- gaseous C2Cl4, name: tetrachloroethylene: G0W0@ωB97X-D3(BJ)//ωB97X-D3(BJ) (remark: not checked against measurements) E_B of occupied level 11 (numbered from the HOMO, degenerate levels grouped) 23.2 eV, E_B of occupied level 12 (numbered from the HOMO, degenerate levels grouped) 25.7 eV, E_B of occupied level 13 (numbered from the HOMO, degenerate levels grouped) 26.4 eV, E_B of occupied level 14 (numbered from the HOMO, degenerate levels grouped) 27.7 eV, E_B of occupied level 15 (numbered from the HOMO, degenerate levels grouped) 29.4 eV